Computed values

Calculations on the gas-phase oxidative addition Ir(C2H4)Cp + NH3 → IrH(C2H4)(NH2)Cp with CCSD(T)//ωB97X-D3(BJ) (remark: the same calculation in ωB97M-V missed its lab check on transition metals' reaction enthalpies) yield a ΔH_r(T = 298 K) of -79.5 kJ mol⁻¹. With PBE0-D3(BJ)//ωB97X-D3(BJ), we obtain for the gas-phase reaction MoOCl4 + cyclo[OSiH2OSiH2OSiH2OSiH2] → MoO(OSiH2OSiH2OSiH2OSiH2Cl)Cl3 (second reactant: a molecular model of a siloxane ring of four Si; surface modeled: silica) (remark: not checked against measurements; the new group bends back onto the metal, which a surface may not allow) a ΔH_r(T = 298 K) of -33.9 kJ mol⁻¹. Calculations on the gas-phase reaction Al(CH3CH(CH3)O)I2 → Al(CH3CHO)I2 + CH3 with ωB97M-V//PBE0-D3(BJ) (remark: not checked against measurements) yield a ΔH_r(T = 298 K) of 366.4 kJ mol⁻¹. With PBE0-D3(BJ)//ωB97X-D3(BJ), we obtain for the homogeneous gas reaction MoCl4 + CH3 → MoCl3 + CH3Cl (abstraction route) (remark: the same calculation in ωB97M-V missed its lab check on transition metals' reaction enthalpies) a ΔH_r(T = 298 K) of -16.4 kJ mol⁻¹. With ωB97M-V//ωB97X-D3(BJ), we obtain for the gas-phase ligand-exchange reaction TiF4 + Al(C2H5)3 → Ti(C2H5)F3 + Al(C2H5)2F (remark: not checked against measurements) a ΔH_r(T = 298 K) of -25.2 kJ mol⁻¹, a Gibbs free energy of the products relative to the reactants at 100 °C and 1 bar of -37.6 kJ mol⁻¹, a Gibbs free energy of the products relative to the reactants at 200 °C and 1 bar of -41.0 kJ mol⁻¹, a Gibbs free energy of the products relative to the reactants at 300 °C and 1 bar of -44.5 kJ mol⁻¹ and a Gibbs free energy of the products relative to the reactants at 400 °C and 1 bar of -47.9 kJ mol⁻¹. Calculations on the gas-phase silylation Cu(iPr-amd) + SiH4 → Cu(SiH3) + HiPr-amd (HiPr-amd: N,N'-diisopropylacetamidine, iPr-amd: N,N'-diisopropylacetamidinate) with PW6B95-D3(BJ)//ωB97X-D3(BJ) (remark: not checked against measurements) yield a ΔH_r(T = 298 K) of -12.0 kJ mol⁻¹. With PBE0-D3(BJ), we obtain for the gas-phase reaction WHF4 → WF3 + HF (remark: not checked against measurements) a 298 K reaction enthalpy of 180.5 kJ mol⁻¹ and an entropy change of the reaction at 298 K and 1 bar of 144 J/(mol K). Calculations on the gas-phase reaction CH2CCO → CH2C + CO with r²SCAN-D4//PBE0-D3(BJ) (remark: not checked against measurements) yield a ΔH_r(T = 298 K) of 234.6 kJ mol⁻¹. With PBE0-D3(BJ), we obtain for the gas-phase reaction Mg(NMe2)2 + H2O → Mg(NMe2)(OH) + HNMe2 (remark: not checked against measurements) a 298 K reaction enthalpy of -65.2 kJ mol⁻¹ and an entropy change of the reaction at 298 K and 1 bar of 39 J/(mol K). Calculations on the gas-phase reaction MoOBr2 → MoOBr + Br with ωB97M-V//PBE0-D3(BJ) (remark: not checked against measurements) yield a ΔH_r(T = 298 K) of 360.4 kJ mol⁻¹. Calculations on vapor-phase SiCl2 insertion into a bond of ZnCl2 producing Zn(SiCl3)Cl with ωB97M-V//ωB97X-D3(BJ) yield a ΔH_r(T = 298 K) of -135.8 kJ mol⁻¹, a Gibbs free energy of the products relative to the reactants at 100 °C and 1 bar of -76.8 kJ mol⁻¹, a Gibbs free energy of the products relative to the reactants at 200 °C and 1 bar of -60.4 kJ mol⁻¹, a Gibbs free energy of the products relative to the reactants at 300 °C and 1 bar of -44.1 kJ mol⁻¹ and a Gibbs free energy of the products relative to the reactants at 400 °C and 1 bar of -27.7 kJ mol⁻¹. Calculations on gas-phase CH3OH activation by Mo(CO)5 through oxidative addition to yield MoH(CH3O)(CO)5 with PBE0-D3(BJ)//ωB97X-D3(BJ) (remark: the same calculation in ωB97M-V missed its lab check on transition metals' reaction enthalpies) yield a ΔH_r(T = 298 K) of 29.4 kJ mol⁻¹. Calculations on the homogeneous gas reaction InCl3 + SiH3 → InCl2 + SiH3Cl (abstraction route) with ωB97M-V//ωB97X-D3(BJ) yield a ΔH_r(T = 298 K) of -101.3 kJ mol⁻¹, a Gibbs free energy of the products relative to the reactants at 100 °C and 1 bar of -105.0 kJ mol⁻¹, a Gibbs free energy of the products relative to the reactants at 200 °C and 1 bar of -106.1 kJ mol⁻¹, a Gibbs free energy of the products relative to the reactants at 300 °C and 1 bar of -107.2 kJ mol⁻¹ and a Gibbs free energy of the products relative to the reactants at 400 °C and 1 bar of -108.3 kJ mol⁻¹. With PBE0-D3(BJ), we obtain for the gas-phase reaction Zn(dmap)2 + H2O → Zn(OH)(dmap) + Hdmap (dmap: 1-dimethylamino-2-propoxo) (remark: not checked against measurements) a 298 K reaction enthalpy of 46.0 kJ mol⁻¹ and an entropy change of the reaction at 298 K and 1 bar of 61 J/(mol K). With ωB97M-V//ωB97X-D3(BJ), we obtain for the gas-phase reaction NH3 + SiCl(OSiH3)3 → HCl + Si(NH2)(OSiH3)3 (second reactant: a molecular model of a chloride; surface modeled: silica) (remark: not checked against measurements) a ΔH_r(T = 298 K) of 28.9 kJ mol⁻¹, a Gibbs free energy of the products relative to the reactants at 100 °C and 1 bar of 32.1 kJ mol⁻¹, a Gibbs free energy of the products relative to the reactants at 200 °C and 1 bar of 32.3 kJ mol⁻¹, a Gibbs free energy of the products relative to the reactants at 300 °C and 1 bar of 32.1 kJ mol⁻¹ and a Gibbs free energy of the products relative to the reactants at 400 °C and 1 bar of 31.7 kJ mol⁻¹. Calculations on the gas-phase ligand-exchange reaction WOF4 + BH3 → WH(O)F3 + BH2F with r²SCAN-D4//ωB97X-D3(BJ) (remark: not checked against measurements) yield a ΔH_r(T = 298 K) of -5.2 kJ mol⁻¹.